{"formula": "α-quartz SiO₂(0001), geminal silanol density 9.7 nm⁻²", "case": "band of the rock of CH3 bonded to Si (the 3rd highest in wavenumber of 3 such; one mode per cell) at the reacting site after the step O-H* + SiMe3(NMe2) → O-SiMe3* + HNMe2, 1.4 nm² cell", "xc": "GGA-PBEsol", "remark": "not checked against measurements; the product may have lower forms", "infrared intensity (per cell, field normal to the surface) [km/mol]": 14}
{"formula": "otherwise hydrogen-terminated Si(110) surface", "case": "band of the antisymmetric deformation of SiH3 bonded to Si (mixed with the antisymmetric deformation of SiH3 bonded to Ge; 2 modes per cell) at the reacting site after the step Si2H6(g) → SiH3* + SiH3* (at two bonded surface atoms (bare Si and bare Ge)), 1.3 nm² cell", "xc": "GGA-PBEsol", "remark": "not checked against measurements; the product may have lower forms", "infrared intensity (per cell, field normal to the surface) [km/mol]": 0.3}
{"formula": "amorphous InGaZnO₄ with 6.9 OH/nm²", "case": "band of the symmetric C-H stretch of CH3 bonded to C (2 modes per cell) at the reacting site after the step O-AlMe(OiPr)* + H2O → O-Al(OH)(OiPr)* + CH4 (earlier: AlMe2(OiPr) monomer binds at O-H and loses Me as CH4), 1.2 nm² cell", "xc": "GGA-PBEsol", "remark": "not checked against measurements; one small patch, and a learned potential made the glass; the product may have lower forms", "infrared intensity (per cell, field normal to the surface) [km/mol]": 5.2}
{"formula": "hydroxylated monoclinic HfO2(-111), with 2.3 terminal OH and 2.3 bridging OH per nm²", "case": "band of the Hf-O stretch of OH bonded to Hf (mixed with the motion of the slab's own bonds; one mode per cell) at the reacting site before the step O-H* + Ru(EtCp)(dmpd) → O-Ru(EtCp)* + Hdmpd (dmpd = 2,4-dimethylpentadienyl), 1.3 nm² cell", "xc": "rev-vdW-DF2", "remark": "not checked against measurements; less sure, as it couples to atoms that were held", "infrared intensity (per cell, field normal to the surface) [km/mol]": 21}
{"formula": "amorphous Si₃N₄ with 4.3 NH₂/nm² and 4.3 NH/nm²", "case": "band of the Si-N stretch of NH2 bonded to Si (mixed with the wag of NH2 bonded to Si; the lower in wavenumber of 2 such; one mode per cell) at the reacting site before the step N-H* + SiMe3(NMe2) → N-SiMe3* + HNMe2, 1.2 nm² cell", "xc": "rev-vdW-DF2", "remark": "not checked against measurements; one small patch, and a learned potential made the glass", "infrared intensity (per cell, field normal to the surface) [km/mol]": 15}
{"formula": "bare GaN(10-10)", "case": "band of the antisymmetric deformation of CH3 bonded to Si (6 modes per cell) at the reacting site after the step SiMe3(NMe2) → SiMe3* + NMe2*, 1.0 nm² cell", "xc": "rev-vdW-DF2", "remark": "not checked against measurements; the product may have lower forms", "infrared intensity (per cell, field normal to the surface) [km/mol]": 6.7}
{"formula": "hydroxylated α-Al₂O₃(0001) (15.3 bridging OH/nm²)", "case": "band of the symmetric Si-C stretch of CH3 bonded to Si (one mode per cell) at the reacting site before the step O-SiMe3* + ZnEt2 → O-ZnEt* + SiMe3Et (earlier: SiMe3(NMe2) binds at O-H and loses NMe2 as HNMe2), 1.4 nm² cell", "xc": "GGA-PBEsol", "remark": "not checked against measurements; rough, from few k-points", "infrared intensity (per cell, summed over both in-plane directions) [km/mol]": 50}